Simulation summary

crystal  space group  system  method  remark  result
tetragonal In₄SnGeS₂  I4̄  -  r2SCAN  -  density 5.042 g/cm³; mean nearest-neighbor separation 2.648 Å; a-axis length 6.120 Å; c lattice constant 12.57 Å; average distance d_avg from Sn to the 4 nearest atoms 2.756 Å; average distance d_avg from Ge to the 4 nearest atoms 2.620 Å
cubic LiYRhP  F4̄3m  -  PET-MAD-S 1.6 (machine-learned potential)  -  volume 16 Å^3/atom
Nb3Fe3Ni3In2Ga  Imm2  -  PBEsol  -  ΔHf -0.1 eV atom⁻¹
monoclinic In₃Al₂AsN₂P₂  Cm  -  AM05  doubtful: it includes the strain energy of another functional's geometry  ΔHf -0.2 eV atom⁻¹
Mn  R-3m  -1% biaxial strain in the (0001) plane  MEAM (force field)  -  lowest optical-branch frequency at the BZ center (negative for an imaginary mode) 80.88 cm⁻¹
tetragonal BeGaAlSe₄  I4̄  -  r2SCAN+D3(BJ)  -  electron effective mass m* 0.22 m_0
TiSnO4  I-4m2  -  HSE06  -  computed VBM–CBM gap 3.9 eV
orthorhombic CsKPdI₄  Pmmm  -  r2SCAN  -  volume 47 Å^3/atom
TlSe-type TlInTe₂  -  -  AK13  -  computed Eg^dir 1.243 eV
orthorhombic Si₂CSn  Fmm2  (010) biaxial strain, ε = +1.5%  PBEsol  -  volume 19 Å^3/atom
WMoS3Te  P3m1  -  optPBE-vdW  without LO-TO splitting  highest Γ-point phonon frequency 433 cm⁻¹
MgZn2SeTe2  Imm2  +2.25% shear strain between [100] and [010]  PBEsol  -  E_strained − E_unstrained 0.527 meV per atom; shearing stress 0.272 GPa
rhombohedral GeBiTe₃  R3̄  -  r2SCAN+D3(BJ)  -  a-axis length 7.362 Å; c lattice constant 21.69 Å; density 6.501 g/cm³; mean nearest-neighbor separation 2.670 Å; shortest bond length from Te to its first coordination sphere 2.591 Å; maximum distance from Te to its first-shell neighbors 2.591 Å
hexagonal ScCd₂  P6/mmm  -  PBEsol  -  ΔHf -0.3 eV atom⁻¹
tetragonal NbCoNiSi₂  I4̄m2  -  TM  -  computed VBM–CBM gap 0.0 eV
hexagonal RbY₂TlSe₄  P6̄m2  -  SCAN+rVV10  -  directional harmonic mean hole mass ⟨1/mh*⟩⁻¹ 0.718 m_0
rhombohedral RbCoF₆  R3̄m  -  LDA  -  density of states within about 0.2 eV of the Fermi energy 0.759 states/eV per atom; spin polarization near the Fermi level -100 %; maximum atom-resolved spin moment 1.282 Bohr magnetons
monoclinic Bi₂TaNbO₈  C2  -  HSE06  -  computed VBM–CBM gap 3.9 eV
orthorhombic YRhAuAg  Pmmm  -  PBEsol  -  volume 18 Å^3/atom
WNi4  I4/m  +2% uniaxial strain along [100]  r2SCAN  -  computed VBM–CBM gap 0.0 eV
tetragonal Cu₈Ag  I4/mmm  -  PET-OMat-S (machine-learned potential)  -  second-order elastic constant C44 65.93 GPa; isotropic Poisson ratio (VRH) 0.358; longitudinal sound velocity vl (polycrystalline) 4.548 km s⁻¹; S-wave velocity of the polycrystalline material 2.136 km s⁻¹; θD from the mean sound velocity 308.6 K
orthorhombic RbCa₂Cl₅  Immm  [010]–[100] shear strain: +2.4%  LAK  -  computed Eg^dir 5.428 eV
rhombohedral ScSbFe₂O₆  R3  -  PET-OMat-S (machine-learned potential)  not the ground state  volume 12 Å^3/atom
rhombohedral InZn₂  R3̄m  -  HSE06  -  ΔHf 0.2 eV atom⁻¹
trigonal Ti₃V₃C₄Si₂  P3m1  cell parameters taken from Ti₃Ta₃C₄Si₂  r2SCAN  -  phonon contribution to the basal-plane electrical resistivity at 300 K 33.68 micro-ohm cm; c-axis electron-phonon resistivity at 300 K 87.66 micro-ohm cm; λe-ph 0.564; 300 K electron mean free path 4.511 nm
orthorhombic TiTaWAl  Pmmm  -  rMS-RPBEl  -  ΔHf -0.1 eV atom⁻¹
orthorhombic Ni₂Al  Cmc2₁  pressurized to 10 GPa  r2SCAN  -  maximum distance from Al to its first-shell neighbors 2.529 Å; relative volume change -4.980 %
AuAsTe4  C2/m  at 6 GPa  SCAN+rVV10  -  density of states within about 0.2 eV of the Fermi energy 0.409 states/eV per atom
hexagonal ZrNbN₂  P6̄  cell parameters taken from ZrWN₂  HSE06  -  computed VBM–CBM gap 0.0 eV
MnCo  Pmma  at 4 GPa  PBEsol  -  lowest optical-branch frequency at the BZ center (negative for an imaginary mode) 162.3 cm⁻¹
InAl3Sb4  Pmm2  -  HSE06  -  computed VBM–CBM gap 1.5 eV
rhombohedral Ba₂BiTaO₆  R3̄  pressurized to 5 GPa  PBEsol  without LO-TO splitting  highest Γ-point phonon frequency 790 cm⁻¹